Compound; Symmetry; Method; Remark; Alloy formation enthalpy from the Pm parent compounds MnCoFe6Pd2Ni2 and MnCoPt6Pd2Ni2 [meV per atom]
MnCoFe2Pt4Pd2Ni2; Pm; hybrid DFT (HSE06); doubtful: it includes the strain energy of another functional's geometry; -65.23